Calculated properties

ωB97X-D3(BJ) run on gaseous Co(PF3)2, name: bis(trifluorophosphine)cobalt finished: r(Co-P) (center to ligand) = 2.086 angstrom, θ(P–Co–P) = 149 deg
r²SCAN run on C (#227), pair made of a carbon self-interstitial and hydrogen at an interstitial site, charge +1, Cs symmetry, local vibrational mode: the 6th highest of 6 found about its light atoms, an asymmetric C-C-C stretch finished: Δω_harm (¹²C→¹³C at defect C) = -15.9 cm^-1, ¹²C→¹³C isotope shift of the harmonic frequency for one C atom 1.44 Å from the defect's C = -19.4 cm^-1
r2SCAN+rVV10 run on ferroelectric Pca2_1 Hf0.5Zr0.5O2(001) film sandwiched between O-terminated IrO2(100) electrodes under short-circuit conditions, 8 cation planes thick, ordered alloy, rutile IrO2 strained to fit the film, abrupt single-domain model, polarization counted from cubic fluorite, polarized from bottom to top, with one O vacancy in the outermost layer at the bottom interface, one per 79 Å², neutral cell, planes counted from the interface that the polarization points away from (remark: not checked against measurements; the film became distorted at an interface) finished: mean Bader charge per cation in cation plane 1 = 2.64 e, mean Bader charge per cation in cation plane 2 = 2.67 e, mean Bader charge per cation in cation plane 3 = 2.67 e, mean Bader charge per cation in cation plane 4 = 2.67 e, mean Bader charge per cation in cation plane 5 = 2.67 e, mean Bader charge per cation in cation plane 6 = 2.67 e
r2SCAN+rVV10 run on HF-adsorbed anatase TiO2(101) (5.2 HF/nm², initially bare), cell area 1.16 nm² finished: number of broken back bonds per cell = 0.0
ωB97M-V/SMD//B3LYP-D4 run on second transition state in the aqueous cleavage of the Si-Si bond of SiH(GeH3)2-SiH3 (a cluster model of SiGe) by water, 3 further explicit waters, in pure water, direct path with no adduct; at this point: 3 H transfers finished: IAO charge on the central Si atom = 0.74 e, IAO-derived partial atomic charge on the Si being displaced = -0.21 e
transition-state theory on HSE06-D3(BJ)//r2SCAN+rVV10 with a ωB97M-V cluster correction run on Si(100)-(2×1):Cl with one Cl per dimer atom, etch step (*Si)2(*SiCl)CCl + HCl(g) → (*Si)(*SiCl)CHCl + *SiCl (HCl breaking the C-Si back bond; C in place of the reacting Si atom), in-plane cell area of 1.18 nm² (remark: r2SCAN+rVV10 missed its lab check on barriers; a higher saddle may lie on the way) finished: log₁₀ of the barrier-crossing rate (s⁻¹ per free site) from the gas phase at 25 °C and 1 Torr = -30.8, log₁₀ of the barrier-crossing rate (s⁻¹ per free site) from the gas phase at 250 °C and 1 Torr = -16.4, log₁₀ of the barrier-crossing rate (s⁻¹ per free site) from the gas phase at 600 °C and 1 Torr = -8.6, log base 10 of the per-second reaction rate constant of the adsorbed species at 25 °C = -24.6, log base 10 of the per-second reaction rate constant of the adsorbed species at 250 °C = -9.4
rev-vdW-DF2 run on ZrSi2 (Cmcm), (010) surface, outer planes as cut: Si2/Zr/Si/Si at depths of 0.0/2.1/2.9/4.5 Å, axes: 3.7 × 14.8 × 3.7 Å (remark: not checked against measurements) finished: surface formation energy (at mid-range chemical potentials) = 2.11 J/m2, surface formation energy (Si-poor limit) = 2.17 J/m2, surface formation energy (Si-rich limit) = 2.05 J/m2
unimolecular rate theory on ωB97M-V//PBE0-D3(BJ) run on gaseous Sc(Me-amd)Cp2, 10 Pa in 100 Pa of N2, Me-amd: N,N'-dimethylacetamidinate (remark: this method missed its lab check on main-group rates; faster routes may be missing) finished: log10 of an upper bound on the total one-step unimolecular decomposition rate in s⁻¹ at 100 °C = -21.8, log10 of an upper bound on the total one-step unimolecular decomposition rate in s⁻¹ at 200 °C = -14.4, log10 of an upper bound on the total one-step unimolecular decomposition rate in s⁻¹ at 300 °C = -9.5, log10 of an upper bound on the total one-step unimolecular decomposition rate in s⁻¹ at 400 °C = -6.1, conservative (lower-bound) decomposition temperature, total one-step unimolecular rate of 0.01 s⁻¹ = 575 °C
rev-vdW-DF2 run on Ti(HBr)(NH)Br2 adsorbed on N/Ti-terminated TiN(100) (remark: some starts fell apart, so it may be short-lived) finished: minimum adsorbate–surface Ti–N distance = 1.97 angstrom, d_min(Ti_ads-Ti_surf) = 2.80 angstrom, minimum adsorbate–surface Br–Ti distance = 2.76 angstrom, minimum adsorbate–surface N–Ti distance = 2.05 angstrom, maximum Ti-Br bond length within the adsorbate = 2.96 angstrom, d(Br–H) in the adsorbate = 1.57 angstrom
ωB97M-V//ωB97X-D3(BJ) run on gaseous WCl5(SMe), name: pentachloro(methanethiolato)tungsten finished: W 5d character of the excess-electron orbital in the relaxed anion = 64 %, Cl 3p character of the excess-electron orbital in the relaxed anion = 28 %, rms radius of the added electron's orbital at the anion equilibrium geometry = 1.8 angstrom
r²SCAN run on H_i in a melt-quenched a-InGaZnO4 model, dT/dt = -270 K/ps during the quench, q = -1, H–Ga = 1.52 Å, nearest O at 2.22 Å from H (remark: a learned potential made the glass; this method's wavenumbers just missed their lab check) finished: maximum harmonic vibrational wavenumber of H = 2106 cm^-1, Bader net charge on hydrogen = -0.33 e
PBEsol + defect scattering theory run on Mo1 Si2 (#139), boron at an interstitial site (remark: not checked against measurements; only the initial slope, as a whole at.% may add far less; may not be converged with the cell's size) finished: Δρ_0,avg/c in the dilute limit = 89.1 μΩ cm per at.%